Relaxed structures from a DFT study of these cases:
- a 2-atom Re cluster on bare WC(0001), ending in W
- a single Re adatom on bare WC(0001), ending in W
- a 3-atom Re cluster on bare WC(0001), ending in W
- a 4-atom Re cluster on bare WC(0001), ending in W
- a 5-atom Re cluster on bare WC(0001), ending in W
- a 6-atom Re cluster on bare WC(0001), ending in W

They can include metastable forms and reference structures, such as a clean host or a free molecule. Learned potentials proposed many of the starting structures, and made any amorphous part.

A slab (C36Re5W48), relaxed in PBEsol with the first 36 atoms held:
89
Lattice="10.0706 0 0 -5.0353 8.7213 0 0 0 27" pbc="T T F"
W 0 0 2
W 5.035 0 2
W 2.518 1.454 2
W 7.553 1.454 2
W 0 2.907 2
W 5.035 2.907 2
W -2.518 4.361 2
W 2.518 4.361 2
W 0 5.814 2
W 5.035 5.814 2
W -2.518 7.268 2
W 2.518 7.268 2
C 1.678 0 3.416
C 6.714 0 3.416
C -0.839 1.454 3.416
C 4.196 1.454 3.416
C 1.678 2.907 3.416
C 6.714 2.907 3.416
C -0.839 4.361 3.416
C 4.196 4.361 3.416
C -3.357 5.814 3.416
C 1.678 5.814 3.416
C -0.839 7.268 3.416
C 4.196 7.268 3.416
W 0 0 4.833
W 5.035 0 4.833
W 2.518 1.454 4.833
W 7.553 1.454 4.833
W 0 2.907 4.833
W 5.035 2.907 4.833
W -2.518 4.361 4.833
W 2.518 4.361 4.833
W 0 5.814 4.833
W 5.035 5.814 4.833
W -2.518 7.268 4.833
W 2.518 7.268 4.833
C 9.23 1.447 6.239
C 4.197 1.454 6.244
C 1.685 2.905 6.239
C 6.712 2.909 6.244
C -0.841 4.363 6.236
C 4.199 4.361 6.243
C -3.356 5.817 6.244
C 1.678 5.816 6.244
C -0.842 7.268 6.244
C 4.196 7.267 6.244
C -3.356 8.72 6.244
C 1.677 8.719 6.243
W 0.002 2.903 7.645
W 5.03 -0.001 7.664
W 7.549 1.447 7.659
W 2.522 1.453 7.663
W 5.039 2.912 7.667
W -2.519 4.366 7.661
W 2.526 4.361 7.659
W -0.003 5.818 7.661
W 5.039 5.819 7.664
W -2.521 7.274 7.665
W 2.511 7.267 7.667
W 5.034 8.717 7.663
C 9.229 1.433 9.048
C 1.697 2.899 9.048
C -0.844 4.369 9.028
C 1.675 0.007 9.09
C 4.208 1.456 9.086
C 6.7 2.906 9.078
C 4.219 4.371 9.071
C -3.365 5.835 9.082
C 1.686 5.825 9.078
C -0.853 7.285 9.082
C 4.188 7.259 9.086
C 1.658 8.706 9.071
W 5.02 0.003 10.441
W -0.001 2.908 10.413
W 5.04 5.829 10.441
W -2.536 7.3 10.447
W 7.554 1.44 10.475
W 2.549 1.453 10.478
W 5.039 2.904 10.476
W 2.529 4.353 10.475
W 7.543 4.373 10.491
W -0.005 5.828 10.491
W 2.519 7.263 10.476
W 5.02 8.694 10.478
Re 6.994 2.857 12.447
Re -0.757 4.218 12.446
Re 1.582 5.547 12.448
Re -0.869 1.636 12.47
Re 1.535 3.023 12.47

A slab (C36Re5W48, net moment 0.8 μB), relaxed in RPBE with the first 36 atoms held:
89
Lattice="10.0706 0 0 -5.0353 8.7213 0 0 0 27" pbc="T T F"
W 0 0 2
W 5.035 0 2
W 2.518 1.454 2
W 7.553 1.454 2
W 0 2.907 2
W 5.035 2.907 2
W -2.518 4.361 2
W 2.518 4.361 2
W 0 5.814 2
W 5.035 5.814 2
W -2.518 7.268 2
W 2.518 7.268 2
C 1.678 0 3.416
C 6.714 0 3.416
C -0.839 1.454 3.416
C 4.196 1.454 3.416
C 1.678 2.907 3.416
C 6.714 2.907 3.416
C -0.839 4.361 3.416
C 4.196 4.361 3.416
C -3.357 5.814 3.416
C 1.678 5.814 3.416
C -0.839 7.268 3.416
C 4.196 7.268 3.416
W 0 0 4.833
W 5.035 0 4.833
W 2.518 1.454 4.833
W 7.553 1.454 4.833
W 0 2.907 4.833
W 5.035 2.907 4.833
W -2.518 4.361 4.833
W 2.518 4.361 4.833
W 0 5.814 4.833
W 5.035 5.814 4.833
W -2.518 7.268 4.833
W 2.518 7.268 4.833
C 1.679 0.003 6.27
C 6.715 0.004 6.266
C -0.839 1.459 6.273
C 4.197 1.458 6.275
C 1.678 2.907 6.277
C 6.713 2.907 6.281
C -0.839 4.356 6.273
C 4.197 4.356 6.275
C -3.356 5.811 6.266
C 1.679 5.811 6.27
C -0.84 7.265 6.265
C 4.195 7.271 6.265
W -0.004 0.009 7.695
W 5.032 0 7.691
W 2.518 1.455 7.711
W 7.557 1.458 7.712
W 0.009 2.907 7.72
W 5.038 2.907 7.723
W -2.513 4.356 7.712
W 2.518 4.36 7.711
W -0.004 5.805 7.695
W 5.032 5.815 7.691
W -2.524 7.262 7.691
W 2.511 7.274 7.691
C 6.716 0 9.13
C -3.354 5.815 9.13
C 1.665 5.828 9.132
C -0.864 7.228 9.121
C 4.171 7.308 9.121
C -3.37 8.708 9.132
C -0.828 1.47 9.165
C 4.194 1.45 9.153
C 1.697 2.907 9.196
C 6.736 2.907 9.187
C -0.828 4.344 9.165
C 4.194 4.364 9.153
W 0.006 0.008 10.515
W 0.006 5.806 10.515
W 5.021 5.882 10.475
W -2.522 7.261 10.516
W 2.514 7.274 10.516
W -0.015 8.654 10.475
W 2.532 1.386 10.569
W 7.576 1.415 10.583
W 0.013 2.907 10.567
W 5.093 2.907 10.643
W -2.494 4.399 10.583
W 2.532 4.428 10.568
Re 4.928 1.174 12.713
Re 3.059 2.908 12.676
Re 6.763 2.907 12.663
Re 4.928 4.641 12.713
Re 4.889 2.908 14.408

A slab (C36Re5W48, net moment 0.4 μB), relaxed in PBEsol with the first 36 atoms held:
89
Lattice="10.0706 0 0 -5.0353 8.7213 0 0 0 27" pbc="T T F"
W 0 0 2
W 5.035 0 2
W 2.518 1.454 2
W 7.553 1.454 2
W 0 2.907 2
W 5.035 2.907 2
W -2.518 4.361 2
W 2.518 4.361 2
W 0 5.814 2
W 5.035 5.814 2
W -2.518 7.268 2
W 2.518 7.268 2
C 1.678 0 3.416
C 6.714 0 3.416
C -0.839 1.454 3.416
C 4.196 1.454 3.416
C 1.678 2.907 3.416
C 6.714 2.907 3.416
C -0.839 4.361 3.416
C 4.196 4.361 3.416
C -3.357 5.814 3.416
C 1.678 5.814 3.416
C -0.839 7.268 3.416
C 4.196 7.268 3.416
W 0 0 4.833
W 5.035 0 4.833
W 2.518 1.454 4.833
W 7.553 1.454 4.833
W 0 2.907 4.833
W 5.035 2.907 4.833
W -2.518 4.361 4.833
W 2.518 4.361 4.833
W 0 5.814 4.833
W 5.035 5.814 4.833
W -2.518 7.268 4.833
W 2.518 7.268 4.833
C 1.679 0.003 6.246
C 6.715 0.004 6.242
C -0.838 1.459 6.249
C -0.839 4.355 6.249
C -3.355 5.811 6.242
C 1.679 5.812 6.246
C -0.841 7.264 6.241
C 4.195 7.271 6.241
C 4.197 1.458 6.25
C 1.678 2.907 6.252
C 6.714 2.907 6.256
C 4.197 4.356 6.25
W 5.031 5.816 7.647
W -2.525 7.261 7.649
W 2.51 7.275 7.649
W -0.004 8.72 7.647
W -0.004 0.009 7.652
W 2.518 1.454 7.667
W 7.558 1.458 7.668
W 0.01 2.907 7.677
W 5.039 2.907 7.676
W -2.512 4.356 7.668
W 2.518 4.361 7.667
W -0.004 5.805 7.652
C 6.716 0 9.066
C 4.192 1.447 9.081
C -0.825 1.471 9.101
C 1.699 2.907 9.13
C 6.743 2.907 9.113
C -0.825 4.343 9.101
C 4.192 4.367 9.081
C -3.355 5.815 9.066
C 1.662 5.83 9.067
C -0.867 7.223 9.058
C 4.168 7.312 9.058
C -3.373 8.706 9.068
W 0.006 0.008 10.431
W 0.006 5.807 10.431
W 5.016 5.883 10.39
W -2.524 7.26 10.432
W 2.512 7.276 10.432
W -0.019 8.652 10.39
W 2.537 1.38 10.478
W 7.577 1.416 10.492
W 0.019 2.907 10.481
W 5.098 2.907 10.542
W -2.494 4.399 10.492
W 2.537 4.435 10.478
Re 3.088 2.907 12.529
Re 6.755 2.907 12.522
Re 4.944 1.19 12.569
Re 4.944 4.624 12.569
Re 4.886 2.907 14.239

A slab (C36Re6W48), relaxed in r2SCAN+rVV10 with the first 36 atoms held:
90
Lattice="10.0706 0 0 -5.0353 8.7213 0 0 0 27" pbc="T T F"
W 0 0 2
W 5.035 0 2
W 2.518 1.454 2
W 7.553 1.454 2
W 0 2.907 2
W 5.035 2.907 2
W -2.518 4.361 2
W 2.518 4.361 2
W 0 5.814 2
W 5.035 5.814 2
W -2.518 7.268 2
W 2.518 7.268 2
C 1.678 0 3.416
C 6.714 0 3.416
C -0.839 1.454 3.416
C 4.196 1.454 3.416
C 1.678 2.907 3.416
C 6.714 2.907 3.416
C -0.839 4.361 3.416
C 4.196 4.361 3.416
C -3.357 5.814 3.416
C 1.678 5.814 3.416
C -0.839 7.268 3.416
C 4.196 7.268 3.416
W 0 0 4.833
W 5.035 0 4.833
W 2.518 1.454 4.833
W 7.553 1.454 4.833
W 0 2.907 4.833
W 5.035 2.907 4.833
W -2.518 4.361 4.833
W 2.518 4.361 4.833
W 0 5.814 4.833
W 5.035 5.814 4.833
W -2.518 7.268 4.833
W 2.518 7.268 4.833
C 1.678 -0.001 6.246
C 9.229 1.453 6.247
C 1.681 2.906 6.245
C 6.713 2.906 6.246
C -0.837 4.362 6.245
C 4.196 4.358 6.247
C -3.357 5.817 6.245
C 1.678 5.813 6.246
C 4.193 7.27 6.245
C 6.71 0.001 6.25
C 4.199 1.451 6.25
C -0.838 7.27 6.254
W 10.063 0.005 7.665
W 2.522 1.451 7.667
W 7.549 1.452 7.674
W 0.006 2.907 7.664
W 5.036 2.903 7.674
W -2.516 4.363 7.67
W 2.526 4.356 7.665
W 0.004 5.812 7.671
W 5.032 5.819 7.664
W -2.522 7.27 7.671
W 2.513 7.271 7.667
W -0.002 8.717 7.681
C 1.672 0.023 9.076
C 4.192 1.438 9.1
C -0.834 1.45 9.082
C 1.709 2.889 9.072
C 6.718 2.915 9.081
C -0.828 4.355 9.074
C 4.191 4.364 9.082
C 1.701 5.82 9.076
C 6.703 5.821 9.074
C -0.84 7.266 9.115
C 4.165 7.285 9.072
C 1.667 8.71 9.1
W 10.051 0.008 10.465
W 2.525 1.442 10.452
W 7.546 1.438 10.514
W 0.05 2.899 10.496
W 5.025 2.893 10.514
W 2.534 4.348 10.465
W 7.542 4.343 10.48
W 0.057 5.786 10.496
W 5.003 5.854 10.495
W -2.571 7.303 10.496
W 2.504 7.269 10.452
W -0.013 8.698 10.505
Re -0.833 1.683 12.455
Re 6.797 3.052 12.548
Re 4.392 4.481 12.455
Re -1.181 6.677 12.49
Re -1.004 4.121 12.636
Re 6.589 5.552 12.636

A slab (C36Re6W48, net moment 1 μB), relaxed in r2SCAN+rVV10 with the first 36 atoms held:
90
Lattice="10.0706 0 0 -5.0353 8.7213 0 0 0 27" pbc="T T F"
W 0 0 2
W 5.035 0 2
W 2.518 1.454 2
W 7.553 1.454 2
W 0 2.907 2
W 5.035 2.907 2
W -2.518 4.361 2
W 2.518 4.361 2
W 0 5.814 2
W 5.035 5.814 2
W -2.518 7.268 2
W 2.518 7.268 2
C 1.678 0 3.416
C 6.714 0 3.416
C -0.839 1.454 3.416
C 4.196 1.454 3.416
C 1.678 2.907 3.416
C 6.714 2.907 3.416
C -0.839 4.361 3.416
C 4.196 4.361 3.416
C -3.357 5.814 3.416
C 1.678 5.814 3.416
C -0.839 7.268 3.416
C 4.196 7.268 3.416
W 0 0 4.833
W 5.035 0 4.833
W 2.518 1.454 4.833
W 7.553 1.454 4.833
W 0 2.907 4.833
W 5.035 2.907 4.833
W -2.518 4.361 4.833
W 2.518 4.361 4.833
W 0 5.814 4.833
W 5.035 5.814 4.833
W -2.518 7.268 4.833
W 2.518 7.268 4.833
C 4.193 1.451 6.245
C 1.677 2.906 6.248
C 6.716 2.911 6.24
C 4.196 4.364 6.248
C -3.356 5.821 6.25
C -0.835 1.447 6.25
C -0.834 4.361 6.251
C 1.678 5.819 6.256
C -0.841 7.266 6.256
C 4.194 7.271 6.262
C -3.359 8.718 6.255
C 1.679 8.716 6.253
W 5.03 2.915 7.649
W 5.033 0.002 7.664
W 2.506 1.449 7.665
W 7.553 1.454 7.651
W 0.001 2.896 7.663
W -2.513 4.371 7.657
W 2.514 4.361 7.662
W 0.002 5.813 7.679
W 5.04 5.822 7.671
W -2.511 7.268 7.682
W 2.516 7.263 7.695
W 5.037 8.714 7.687
C 6.711 2.961 9.045
C 6.713 0.005 9.085
C -0.83 1.438 9.087
C 4.161 1.476 9.051
C 1.665 2.883 9.085
C -0.84 4.338 9.08
C 4.213 4.354 9.073
C -3.333 5.821 9.094
C 1.669 5.791 9.108
C -0.83 7.276 9.13
C 4.197 7.274 9.134
C -3.353 8.707 9.128
W 7.537 1.523 10.391
W 5.064 2.892 10.449
W -2.499 4.37 10.442
W 5.042 0.109 10.465
W 2.516 1.437 10.455
W -0.005 2.893 10.454
W 2.556 4.3 10.468
W -0.021 5.74 10.513
W 5.072 5.787 10.509
W -2.493 7.28 10.498
W 5.036 8.708 10.548
W 2.518 7.243 10.577
Re 4.214 4.429 12.41
Re 0.327 7.405 12.532
Re 7.39 0.245 12.558
Re 1.957 5.534 12.727
Re 3.995 7.073 12.703
Re 2.118 7.322 14.32

A slab (C36Re6W48), relaxed in RPBE with the first 36 atoms held:
90
Lattice="10.0706 0 0 -5.0353 8.7213 0 0 0 27" pbc="T T F"
W 0 0 2
W 5.035 0 2
W 2.518 1.454 2
W 7.553 1.454 2
W 0 2.907 2
W 5.035 2.907 2
W -2.518 4.361 2
W 2.518 4.361 2
W 0 5.814 2
W 5.035 5.814 2
W -2.518 7.268 2
W 2.518 7.268 2
C 1.678 0 3.416
C 6.714 0 3.416
C -0.839 1.454 3.416
C 4.196 1.454 3.416
C 1.678 2.907 3.416
C 6.714 2.907 3.416
C -0.839 4.361 3.416
C 4.196 4.361 3.416
C -3.357 5.814 3.416
C 1.678 5.814 3.416
C -0.839 7.268 3.416
C 4.196 7.268 3.416
W 0 0 4.833
W 5.035 0 4.833
W 2.518 1.454 4.833
W 7.553 1.454 4.833
W 0 2.907 4.833
W 5.035 2.907 4.833
W -2.518 4.361 4.833
W 2.518 4.361 4.833
W 0 5.814 4.833
W 5.035 5.814 4.833
W -2.518 7.268 4.833
W 2.518 7.268 4.833
C 1.678 -0.001 6.266
C 6.711 0.001 6.269
C 4.198 1.452 6.269
C 9.23 1.452 6.266
C 1.681 2.906 6.264
C 6.713 2.906 6.264
C -0.837 4.362 6.262
C 4.195 4.359 6.266
C -3.357 5.817 6.262
C 1.678 5.814 6.266
C -0.838 7.27 6.271
C 4.194 7.27 6.264
W 10.065 0.003 7.702
W 2.522 1.451 7.702
W 7.55 1.452 7.709
W 0.005 2.907 7.7
W 5.035 2.904 7.709
W -2.516 4.363 7.703
W 2.523 4.357 7.702
W 0.003 5.812 7.707
W 5.032 5.819 7.7
W -2.521 7.269 7.707
W 2.513 7.27 7.702
W -0.002 8.718 7.713
C 1.674 0.016 9.135
C -0.833 1.449 9.138
C 4.194 1.441 9.149
C 1.705 2.893 9.127
C 6.715 2.91 9.131
C -0.83 4.357 9.123
C 4.189 4.364 9.138
C 1.694 5.819 9.135
C 6.706 5.821 9.123
C 4.17 7.284 9.127
C 1.668 8.713 9.149
C -0.839 7.268 9.167
W 10.059 0.004 10.537
W 2.528 1.442 10.515
W 7.542 4.342 10.534
W 2.527 4.353 10.537
W 2.502 7.271 10.515
W 7.549 1.437 10.584
W 0.046 2.901 10.565
W 5.023 2.895 10.584
W 0.034 5.797 10.576
W 5.007 5.851 10.565
W -2.549 7.288 10.576
W -0.005 8.713 10.566
Re -0.826 1.697 12.571
Re 6.795 3.047 12.647
Re 4.4 4.493 12.571
Re -0.99 4.171 12.733
Re 6.625 5.588 12.734
Re -1.147 6.735 12.65

A slab (C36Re6W48), relaxed in PBEsol with the first 36 atoms held:
90
Lattice="10.0706 0 0 -5.0353 8.7213 0 0 0 27" pbc="T T F"
W 0 0 2
W 5.035 0 2
W 2.518 1.454 2
W 7.553 1.454 2
W 0 2.907 2
W 5.035 2.907 2
W -2.518 4.361 2
W 2.518 4.361 2
W 0 5.814 2
W 5.035 5.814 2
W -2.518 7.268 2
W 2.518 7.268 2
C 1.678 0 3.416
C 6.714 0 3.416
C -0.839 1.454 3.416
C 4.196 1.454 3.416
C 1.678 2.907 3.416
C 6.714 2.907 3.416
C -0.839 4.361 3.416
C 4.196 4.361 3.416
C -3.357 5.814 3.416
C 1.678 5.814 3.416
C -0.839 7.268 3.416
C 4.196 7.268 3.416
W 0 0 4.833
W 5.035 0 4.833
W 2.518 1.454 4.833
W 7.553 1.454 4.833
W 0 2.907 4.833
W 5.035 2.907 4.833
W -2.518 4.361 4.833
W 2.518 4.361 4.833
W 0 5.814 4.833
W 5.035 5.814 4.833
W -2.518 7.268 4.833
W 2.518 7.268 4.833
C 1.678 0 6.242
C 6.71 0 6.245
C 4.198 1.451 6.245
C 9.23 1.452 6.242
C 1.682 2.906 6.241
C 6.712 2.905 6.239
C -0.836 4.362 6.237
C 4.195 4.359 6.242
C -3.358 5.818 6.237
C 1.679 5.814 6.242
C -0.838 7.271 6.247
C 4.193 7.27 6.241
W 10.064 0.004 7.66
W 2.522 1.451 7.661
W 7.549 1.45 7.665
W 0.007 2.907 7.655
W 5.034 2.902 7.665
W -2.517 4.363 7.653
W 2.524 4.357 7.66
W 0.004 5.813 7.664
W 5.032 5.82 7.655
W -2.521 7.271 7.664
W 2.513 7.271 7.661
W -0.003 8.717 7.673
C 1.672 0.021 9.072
C -0.834 1.45 9.071
C 4.191 1.435 9.088
C 1.71 2.894 9.066
C 6.715 2.909 9.058
C -0.829 4.358 9.051
C 4.19 4.364 9.071
C 1.699 5.819 9.072
C 6.706 5.822 9.051
C -0.839 7.268 9.101
C 4.168 7.289 9.066
C 1.665 8.708 9.088
W 2.526 1.442 10.435
W 7.542 4.342 10.435
W 2.503 7.269 10.436
W 10.054 0.015 10.458
W 7.546 1.439 10.494
W 0.045 2.907 10.472
W 5.026 2.893 10.494
W 2.538 4.354 10.458
W 0.038 5.788 10.485
W 5.013 5.853 10.472
W -2.559 7.288 10.485
W -0.012 8.7 10.487
Re -0.846 1.716 12.433
Re 4.426 4.486 12.433
Re 6.793 3.045 12.499
Re -1.157 6.717 12.501
Re -1.01 4.176 12.589
Re 6.639 5.574 12.59

A slab (C36Re6W48, net moment 0.6 μB), relaxed in RPBE with the first 36 atoms held:
90
Lattice="10.0706 0 0 -5.0353 8.7213 0 0 0 27" pbc="T T F"
W 0 0 2
W 5.035 0 2
W 2.518 1.454 2
W 7.553 1.454 2
W 0 2.907 2
W 5.035 2.907 2
W -2.518 4.361 2
W 2.518 4.361 2
W 0 5.814 2
W 5.035 5.814 2
W -2.518 7.268 2
W 2.518 7.268 2
C 1.678 0 3.416
C 6.714 0 3.416
C -0.839 1.454 3.416
C 4.196 1.454 3.416
C 1.678 2.907 3.416
C 6.714 2.907 3.416
C -0.839 4.361 3.416
C 4.196 4.361 3.416
C -3.357 5.814 3.416
C 1.678 5.814 3.416
C -0.839 7.268 3.416
C 4.196 7.268 3.416
W 0 0 4.833
W 5.035 0 4.833
W 2.518 1.454 4.833
W 7.553 1.454 4.833
W 0 2.907 4.833
W 5.035 2.907 4.833
W -2.518 4.361 4.833
W 2.518 4.361 4.833
W 0 5.814 4.833
W 5.035 5.814 4.833
W -2.518 7.268 4.833
W 2.518 7.268 4.833
C -0.836 1.448 6.268
C 4.194 1.451 6.264
C 1.677 2.907 6.266
C 6.716 2.911 6.259
C -0.834 4.362 6.269
C 4.196 4.364 6.267
C -3.357 5.82 6.268
C 1.678 5.819 6.274
C -0.841 7.266 6.274
C 4.193 7.271 6.279
C -3.36 8.718 6.273
C 1.679 8.715 6.271
W 5.034 0.002 7.699
W 2.507 1.449 7.699
W 7.553 1.454 7.687
W 0.002 2.897 7.697
W 5.03 2.914 7.684
W -2.513 4.371 7.692
W 2.515 4.361 7.699
W 0.002 5.814 7.714
W 5.039 5.822 7.708
W -2.512 7.268 7.717
W 2.516 7.263 7.731
W 5.036 8.714 7.721
C 6.714 0.004 9.137
C -0.828 1.439 9.136
C 4.165 1.474 9.106
C 1.668 2.886 9.137
C 6.712 2.956 9.1
C -0.839 4.341 9.134
C 4.212 4.354 9.13
C -3.338 5.821 9.147
C 1.67 5.792 9.162
C -0.831 7.275 9.18
C 4.193 7.271 9.19
C -3.357 8.708 9.178
W 5.037 0.1 10.534
W 2.516 1.434 10.518
W 7.542 1.515 10.462
W -0.002 2.892 10.516
W 5.064 2.891 10.52
W 2.552 4.303 10.54
W -2.498 4.368 10.506
W -0.022 5.75 10.578
W 5.069 5.792 10.581
W -2.499 7.277 10.564
W 5.033 8.714 10.614
W 2.506 7.249 10.653
Re 4.225 4.419 12.521
Re 0.312 7.406 12.649
Re 7.371 0.262 12.682
Re 3.999 7.076 12.818
Re 1.95 5.518 12.852
Re 2.115 7.323 14.471

A slab (C36Re6W48), relaxed in PBEsol with the first 36 atoms held:
90
Lattice="10.0706 0 0 -5.0353 8.7213 0 0 0 27" pbc="T T F"
W 0 0 2
W 5.035 0 2
W 2.518 1.454 2
W 7.553 1.454 2
W 0 2.907 2
W 5.035 2.907 2
W -2.518 4.361 2
W 2.518 4.361 2
W 0 5.814 2
W 5.035 5.814 2
W -2.518 7.268 2
W 2.518 7.268 2
C 1.678 0 3.416
C 6.714 0 3.416
C -0.839 1.454 3.416
C 4.196 1.454 3.416
C 1.678 2.907 3.416
C 6.714 2.907 3.416
C -0.839 4.361 3.416
C 4.196 4.361 3.416
C -3.357 5.814 3.416
C 1.678 5.814 3.416
C -0.839 7.268 3.416
C 4.196 7.268 3.416
W 0 0 4.833
W 5.035 0 4.833
W 2.518 1.454 4.833
W 7.553 1.454 4.833
W 0 2.907 4.833
W 5.035 2.907 4.833
W -2.518 4.361 4.833
W 2.518 4.361 4.833
W 0 5.814 4.833
W 5.035 5.814 4.833
W -2.518 7.268 4.833
W 2.518 7.268 4.833
C -0.835 1.448 6.245
C 4.193 1.451 6.24
C 1.677 2.906 6.242
C 6.716 2.911 6.236
C -0.834 4.362 6.245
C 4.196 4.364 6.243
C -3.356 5.821 6.244
C 1.678 5.819 6.25
C -0.841 7.267 6.25
C -3.36 8.718 6.249
C 1.679 8.715 6.247
C 4.194 7.271 6.255
W 7.553 1.454 7.644
W 5.03 2.914 7.642
W 5.033 0.003 7.656
W 2.506 1.449 7.657
W 0.001 2.896 7.655
W -2.513 4.372 7.65
W 2.514 4.361 7.654
W 0.001 5.813 7.67
W 5.04 5.822 7.662
W -2.511 7.269 7.674
W 2.516 7.263 7.684
W 5.037 8.714 7.677
C 4.161 1.478 9.043
C 6.711 2.96 9.039
C 6.714 0.006 9.07
C -0.827 1.437 9.075
C 1.666 2.883 9.073
C -0.841 4.338 9.069
C 4.213 4.354 9.06
C -3.333 5.822 9.083
C 1.667 5.79 9.091
C -0.83 7.277 9.114
C 4.195 7.271 9.119
C -3.357 8.708 9.115
W 5.043 0.111 10.446
W 2.516 1.435 10.437
W 7.539 1.516 10.379
W -0.005 2.891 10.434
W 5.062 2.897 10.436
W 2.553 4.303 10.448
W -2.498 4.369 10.426
W -0.02 5.744 10.488
W 5.07 5.794 10.488
W -2.491 7.278 10.479
W 5.031 8.71 10.528
W 2.51 7.245 10.556
Re 4.216 4.436 12.39
Re 7.396 0.245 12.542
Re 0.359 7.401 12.502
Re 1.969 5.527 12.704
Re 4.002 7.073 12.671
Re 2.13 7.319 14.296
